According to HSE06 hybrid DFT, Na4CdAs2 in R-3m (-1.2% biaxial strain in the (0001) plane) has a volume of 28.1 Å³ per atom.
According to optB86b-vdW, rhombohedral KRuO$_3$ in R$\bar{3}$, #148 (under biaxial strain of +4.5% in the (0001) plane) (remark: doubtful: the average over energy may be far from the value at the Fermi level itself, and can even change the other way) has an electronic density of states near the Fermi level (within about 0.2 eV) of 0.557 states/eV per atom.
According to OFR2, rhombohedral CaCuAl$_4$Ge$_2$ in R$\bar{3}$m, #166 (remark: doubtful: it includes the strain energy of another functional's geometry) has a formation energy of -0.36 eV atom⁻¹.
According to HISS, monoclinic Rh$_6$PdCu in C2/m, #12 has a calculated energy gap of 0.00 eV.